Computed values

Compound	Symmetry	Case	Functional	Remark	Result
ordered Sc0.75Al0.25N	P-43m	uniaxial ε_[110] = +1.5%, ε⊥ = 0	DFT (r2SCAN)	-	mean distance to the nearest neighbour 2.011 Å; shortest distance from Sc to its first shell of neighbours 2.104 Å; longest distance from Sc to its first shell of neighbours 2.120 Å
HfTaTiVSi8	Cm	uniaxial ε_[010] = +2%, ε⊥ = 0	DFT-PBEsol	-	mean distance to the nearest neighbour 2.508 Å; shortest distance from Si to its first shell of neighbours 2.358 Å; longest distance from Si to its first shell of neighbours 2.877 Å
LaNi2	Fd-3m	in the unit cell of ZrNi2	DFT-PBE	-	mean distance to the nearest neighbour 2.606 Å; mean distance from the La site to its 16 nearest neighbours 2.922 Å
LaIr2	Fd-3m	-4.5% biaxial strain in the (001) plane, other dimensions held	DFT-PBE	-	mean distance to the nearest neighbour 2.767 Å; shortest distance from Ir to its first shell of neighbours 2.612 Å; longest distance from Ir to its first shell of neighbours 2.674 Å
WMoIr2Co4	Amm2	[001]–[100] shear strain: +1.2%	DFT-PBEsol	-	mean distance to the nearest neighbour 2.532 Å; shortest distance from Ir to its first shell of neighbours 2.539 Å; longest distance from Ir to its first shell of neighbours 2.711 Å
YInAlN3	P2_1	[100]–[010] shear strain: +3.6%	DFT-PBEsol	-	mean distance to the nearest neighbour 1.996 Å; shortest distance from N to its first shell of neighbours 1.877 Å; longest distance from N to its first shell of neighbours 1.922 Å
δ3-molybdenum mononitride	-	uniaxial ε_[0001] = +2%, ε⊥ = 0	DFT-PBE	-	mean distance to the nearest neighbour 2.162 Å; shortest distance from Mo to its first shell of neighbours 2.143 Å; longest distance from Mo to its first shell of neighbours 2.260 Å
Pt2Al3	P-3m1	biaxially strained by -2.4% in the (0001) plane, cell otherwise fixed	DFT-PBEsol	-	mean distance to the nearest neighbour 2.486 Å; shortest distance from Pt to its first shell of neighbours 2.477 Å; longest distance from Pt to its first shell of neighbours 2.928 Å
indium orthotantalate	Cmmm	biaxially strained by +2% in the (100) plane, cell otherwise fixed	DFT-PBE	-	mean distance to the nearest neighbour 2.038 Å; shortest distance from In to its first shell of neighbours 2.157 Å; longest distance from In to its first shell of neighbours 2.346 Å
Mo6CoIr	Pm-3	+1.5% biaxial strain in the (111) plane, other dimensions held	DFT-PBE	-	mean distance to the nearest neighbour 2.539 Å; shortest distance from Ir to its first shell of neighbours 2.792 Å; longest distance from Ir to its first shell of neighbours 2.808 Å
ordered Ge0.5Si0.5O2	C222_1	-	DFT-PBE	doubtful	mean distance to the nearest neighbour 1.667 Å; shortest distance from Ge to its first shell of neighbours 1.768 Å; longest distance from Ge to its first shell of neighbours 1.771 Å
PbHfO3	R3m	on the lattice of PbTiO3	DFT-PBE	-	mean distance to the nearest neighbour 2.081 Å; mean distance from the Hf site to its 3 nearest neighbours 1.975 Å
Sr2TiRuO6	P4/mmm	biaxially strained by +3.6% in the (100) plane, cell otherwise fixed	DFT (r2SCAN)	-	mean distance to the nearest neighbour 2.153 Å; shortest distance from Sr to its first shell of neighbours 2.806 Å; longest distance from Sr to its first shell of neighbours 2.898 Å
CoWS2Br2	-	sheet	DFT (LDA)	-	mean distance to the nearest neighbour 2.369 Å; height between the outermost atoms 5.067 Å; lattice constant a 3.242 Å; lattice constant b 4.652 Å; mean distance from the W site to its 6 nearest neighbours 2.446 Å
CsKH6SnO6	R3	biaxially strained by +3% in the (0001) plane, cell otherwise fixed	DFT (r2SCAN)	-	mean distance to the nearest neighbour 1.304 Å; shortest distance from O to its first shell of neighbours 0.976 Å; longest distance from O to its first shell of neighbours 0.978 Å
ordered Ti0.5Zr0.5O2	P2_1	in the unit cell of HfZrO4	DFT-PBE	-	mean distance to the nearest neighbour 1.959 Å; mean distance from the Ti site to its 7 nearest neighbours 2.139 Å
TaWSe2Te2	P3m1	biaxially strained by +1.5% in the (0001) plane, cell otherwise fixed	PBE+D3(BJ)	-	mean distance to the nearest neighbour 2.655 Å; shortest distance from W to its first shell of neighbours 2.567 Å; longest distance from W to its first shell of neighbours 2.728 Å
In3Al2GaSe6	-	sheet	DFT-PBEsol	-	mean distance to the nearest neighbour 2.543 Å; height between the outermost atoms 5.122 Å; lattice constant a 6.679 Å; mean distance from the Se site to its 3 nearest neighbours 2.552 Å
LiKF2	P4/mmm	on the lattice of LiAgF2	DFT-PBE	-	mean distance to the nearest neighbour 2.377 Å; mean distance from the K site to its 6 nearest neighbours 2.396 Å
NiCoSeTe	-	sheet	DFT-PBE	-	mean distance to the nearest neighbour 2.387 Å; height between the outermost atoms 3.111 Å; lattice constant a 3.730 Å; lattice constant b 3.748 Å; mean distance from the Ni site to its 8 nearest neighbours 2.539 Å
MnFe2	Fmmm	[001]–[100] shear strain: +4.5%	DFT-PBE	-	mean distance to the nearest neighbour 2.393 Å; shortest distance from Fe to its first shell of neighbours 2.393 Å; longest distance from Fe to its first shell of neighbours 2.518 Å
ordered Mg0.5Cd0.5Cl2	-	sheet, uniaxial strain of +2% in the sheet plane, transverse to the shortest primitive vector, no Poisson relaxation	DFT-PBEsol	-	mean distance to the nearest neighbour 2.532 Å; height between the outermost atoms 2.802 Å; shortest distance from Cd to its first shell of neighbours 2.609 Å; longest distance from Cd to its first shell of neighbours 2.646 Å
Ti2Pt2S4Te3Se	-	sheet	DFT-PBEsol	-	mean distance to the nearest neighbour 2.435 Å; height between the outermost atoms 3.681 Å; lattice constant a 6.985 Å; lattice constant b 11.90 Å; mean distance from the Ti site to its 6 nearest neighbours 2.599 Å
Bi2Te2S	-	sheet, uniaxially strained by +2.4% along a shortest lattice vector	DFT-PBE	-	mean distance to the nearest neighbour 3.035 Å; height between the outermost atoms 7.020 Å; shortest distance from Bi to its first shell of neighbours 3.024 Å; longest distance from Bi to its first shell of neighbours 3.062 Å; transverse strain in the plane -0.566 %
MgMnF4	Cmmm	on the lattice of MgCoF4	DFT-PBEsol	-	mean distance to the nearest neighbour 1.963 Å; mean distance from the Mn site to its 6 nearest neighbours 2.062 Å
Ru5Pt	Pmmn	+1.5% biaxial strain in the (001) plane, other dimensions held	DFT (r2SCAN)	-	mean distance to the nearest neighbour 2.657 Å; shortest distance from Ru to its first shell of neighbours 2.614 Å; longest distance from Ru to its first shell of neighbours 2.765 Å
PbSi2CGe2	Imm2	in the unit cell of SnSi2CGe2	DFT-PBEsol	-	mean distance to the nearest neighbour 2.212 Å; mean distance from the Pb site to its 2 nearest neighbours 2.324 Å
ScCu2AlO4	P-3m1	in the unit cell of ScCu2GaO4	DFT-PBEsol	-	mean distance to the nearest neighbour 1.896 Å; mean distance from the Al site to its 6 nearest neighbours 2.005 Å
Mg2CdZn3O6	Pmmm	biaxially strained by +1.6% in the (001) plane, cell otherwise fixed	DFT (r2SCAN)	-	mean distance to the nearest neighbour 2.137 Å; shortest distance from O to its first shell of neighbours 2.097 Å; longest distance from O to its first shell of neighbours 2.319 Å
TiSiC2	R3m	on the lattice of MoSiC2	DFT-PBE	-	mean distance to the nearest neighbour 1.935 Å; mean distance from the Ti site to its 4 nearest neighbours 2.036 Å
ordered Sn0.5Ge0.5	P3m1	biaxially strained by +2% in the (0001) plane, cell otherwise fixed	DFT (r2SCAN)	-	mean distance to the nearest neighbour 2.632 Å; shortest distance from Ge to its first shell of neighbours 2.508 Å; longest distance from Ge to its first shell of neighbours 2.689 Å
titanium(IV) selenide	-	sheet	DFT-PBEsol	-	mean distance to the nearest neighbour 2.534 Å; height between the outermost atoms 3.116 Å; lattice constant a 3.461 Å; mean distance from the Ti site to its 6 nearest neighbours 2.534 Å